First-principles data

[PW6B95-D3(BJ)//ωB97X-D3(BJ)] vapor-phase exchange reaction of TiCl4 with SiH3N(CH3)2 yielding Ti(N(CH3)2)Cl3 and SiH3Cl (remark: not checked against measurements): activation enthalpy at 298 K (from separated reactants, singlet path) = 27.1 kJ/mol
[RPBE//PBE0-D3(BJ)] gas-phase reaction SiH3OCH3 → SiHOCH3 + H2 (remark: the same calculation in ωB97M-V missed its lab check on main-group barriers): activation enthalpy at 298 K (one step) = 232.7 kJ/mol
[r²SCAN-D4//PBE0-D3(BJ)] gas-phase reaction HfCp(NMe2)3 → HfCpH(NMe2)2 + MeN=CH2 (remark: not checked against measurements): activation enthalpy at 298 K (one step) = 189.6 kJ/mol
[CCSD(T)//PBE0-D3(BJ)] gas-phase reaction CuCp2 + H2O → CuCp(OH) + CpH (remark: not checked against measurements; the saddle lies below the separated products; a large T1 diagnostic; the program warned about an electronic state; the barrier from the reactants' complex may be much higher): activation enthalpy at 298 K (one step, from separated reactants) = 59.2 kJ/mol
[ωB97M-V//PBE0-D3(BJ)] gas-phase reaction Sn(dmamp)2 + HF → SnF(dmamp) + Hdmamp, dmamp: 1-dimethylamino-2-methyl-2-propoxo (remark: not checked against measurements; the saddle lies below the separated products; the reactants first form a complex; the barrier from the reactants' complex may be much higher): activation enthalpy at 298 K (one step, from separated reactants) = -31.3 kJ/mol, Gibbs energy of activation at 298 K and 1 bar (one step, from separated reactants) = 13 kJ/mol, Gibbs energy of activation at 500 K and 1 bar (one step, from separated reactants) = 45 kJ/mol, Gibbs energy of activation at 700 K and 1 bar (one step, from separated reactants) = 77 kJ/mol
[PW6B95-D3(BJ)//ωB97X-D3(BJ)] the gas-phase reaction MoO2Br2 + Si(OH)(NH2)3 → MoO2(OSi(NH2)3)Br + HBr, second reactant: a molecular model of a silanol on nitride; surface modeled: silicon nitride (remark: not checked against measurements; another of the model's groups binds in the highest saddle, which may lie too low): activation enthalpy at 298 K (from separated reactants, singlet path) = -5.4 kJ/mol
[CCSD(T)//ωB97X-D3(BJ)] the gas-phase abstraction ZrCl4 + SiCl3 → ZrCl3 + SiCl4 (remark: the same calculation in ωB97M-V missed its lab check on activation energies; its basis overbinds saddles with such heavy atoms, so the barrier is probably too low): activation enthalpy at 298 K (from separated reactants, doublet path) = 24.5 kJ/mol
[ωB97M-V//ωB97X-D3(BJ)] bimolecular gas-phase exchange ScBr3 + SiH2Cl2 → ScBr2Cl + SiH2BrCl (remark: not checked against measurements): activation enthalpy at 298 K (from separated reactants, singlet path) = 11.6 kJ/mol
[CCSD(T)//ωB97X-D3(BJ)] bimolecular gas-phase addition step H2 + VOCl3 → VH(OH)Cl3 (remark: not checked against measurements; its basis overbinds saddles with such heavy atoms, so the barrier is probably too low): activation enthalpy at 298 K (from separated reactants, singlet path) = 201.0 kJ/mol
[ωB97M(2)//ωB97M-V] gas-phase reaction AlBr3 + H2S → AlBr2(SH) + HBr (remark: not checked against measurements; the saddle lies below the separated products; the barrier from the reactants' complex may be much higher): activation enthalpy at 298 K (one step, from separated reactants) = 22.4 kJ/mol
[r²SCAN-D4//ωB97X-D3(BJ)] oxidative addition reaction PtCl2(CO)2 + CH4 → PtH(CH3)Cl2(CO)2 in the gas phase (remark: the same calculation in ωB97M-V missed its lab check on activation energies): activation enthalpy at 298 K (from separated reactants, singlet path) = 212.9 kJ/mol
[ωB97M-V//ωB97X-D3(BJ)] gas-phase silyl group transfer between TiI4 and Si2H6 producing Ti(SiH3)I3 and SiH3I (remark: not checked against measurements): activation enthalpy at 298 K (from separated reactants, singlet path) = 149.1 kJ/mol
[ωB97M-V//ωB97X-D3(BJ)] the gas-phase ligand exchange Al(CH3CH(CH3)O)(CH3)2 + Si2H6 → AlH(CH3)2 + CH3CH(CH3)OSiH2SiH3 (remark: not checked against measurements; the saddle lies below the separated products): activation enthalpy at 298 K (from separated reactants, singlet path) = 1.7 kJ/mol
[r²SCAN+rVV10//PBE0-D3(BJ)] gas-phase reaction EtCpH → cyclo[C(CHCH3)CHCHCHCH] + H2, EtCpH: 1-ethylcyclopentadiene (remark: the same calculation in ωB97M-V missed its lab check on main-group barriers): activation enthalpy at 298 K (one step) = 363.6 kJ/mol
[CCSD(T)//PBE0-D3(BJ)] gas-phase reaction PH2(OiPr) → PH2(OH) + propene (remark: not checked against measurements): activation enthalpy at 298 K (one step) = 250.0 kJ/mol
[ωB97M-V//ωB97X-D3(BJ)] the gas-phase oxidative addition Ir(acac)(cod) + HI → IrH(acac)(cod)I, acac: acetylacetonate, cod: 1,5-cyclooctadiene (remark: this method missed its lab check on activation energies): activation enthalpy at 298 K (from separated reactants, singlet path) = -11.2 kJ/mol